Computed values

formula; case; method; remark; restoring force on the chlorine atom at t = 10.24 fs [eV/Å]; restoring force on the chlorine atom at t = 22.39 fs [eV/Å]; restoring force on the chlorine atom at t = 36.6 fs [eV/Å]; restoring force on the chlorine atom at t = 50.4 fs [eV/Å]; restoring force on the chlorine atom at t = 69.62 fs [eV/Å]; restoring force on the chlorine atom at t = 91.81 fs [eV/Å]
initially bare Al(110), then modified (added Cl: 1.1 per nm²); recoil ejection of Cl from the surface, kick along the outward normal to the Cl atom, which has 1 Cl-Al bond to the surface and is outermost, 0.90 nm² cell at 0 K, one trajectory after a recoil of 4.867 eV; r2SCAN molecular dynamics; the fragment may still share charge with the slab where its flight was stopped; 2.09; 1.82; 1.39; 1.01; 0.73; 0.36